{"compound": "AcRhH6", "space_group": "R-3m", "system": "-1% biaxial strain in the (0001) plane", "method": "r²SCAN+D3(BJ)-ATM+SOC", "cell volume per atom [Å³ per atom]": 9.8}
{"compound": "MgZnS2", "space_group": "R3m, No. 160", "method": "WC", "ΔHf [eV/atom]": -1.12}
{"compound": "YGa4BN6", "space_group": "P3m1, No. 156", "method": "HSE06", "calculated minimum direct energy gap [eV]": 2.790}
{"compound": "ZnIn2ZrN4", "space_group": "I-4, No. 82", "method": "SevenNet-0+D3(BJ) (machine-learned potential)", "remark": "without LO-TO splitting", "top zone-centre optical mode [cm^-1]": 651}